Within r2SCAN+U, PbFeP₂O₇ [P2₁/c] is found to have a magnetic moment of 0.00 μB/atom.
Ni5CrO4(BO3)2 [Pmc21] was studied in r2SCAN+U, where its mean Bader charge on nickel atoms equals 1.38 e, its mean Bader charge on chromium atoms equals 1.87 e, its mean Bader charge on boron atoms equals 2.41 e and its mean Bader charge on oxygen atoms equals -1.36 e.
Within DFT-r2SCAN, NaCrPuO₆ [P2₁/c] is found to have a formation energy per atom of -2.38 eV atom⁻¹.
Within r2SCAN+rVV10, AuScTe₂ [P2₁/c] is found to have an in-plane electron mass of 0.71 m0, a density-of-states mass of conduction electrons of 1.8 m0, a conduction band effective density of states Nc at room temperature of 5.9e+19 cm^-3, an energy offset of the second conduction band from the first of 0.16 eV, an effective mass of holes of 0.63 m0 and a mh* (∥ layers) of 0.50 m0.
FeNiP [P-62m] was studied in DFT-r2SCAN, where its Vzz at the Fe nucleus equals -4.99 ×10²¹ V/m², its EFG asymmetry parameter η at the Fe site equals 0.50, its Vzz at the Ni nucleus equals -0.83 ×10²¹ V/m², its EFG asymmetry parameter η at the Ni site equals 0.23, its magnitude of CQ(Ni) equals 3.26 MHz and its highest ν_NQR(Ni) equals 1.65 MHz.
Within DFT-r2SCAN, Sr₃Zn₄Ga₄ [Immm] is found to have a color coordinate L* of 78, a CIE a* of 4, a b* of 10 and a metric chroma C*ab of 10.
Within DFT-r2SCAN, Cu₃Ir₃S₈ [R3̄m] is found to have a resistivity × MFP, worst axis of 42.3 ×10⁻¹⁶ Ω m².
Within r2SCAN+rVV10, KNpBr₆ [C2/m] is found to have a closest Np–Br contact distance of 2.67 Å and a closest K–Br contact distance of 3.25 Å.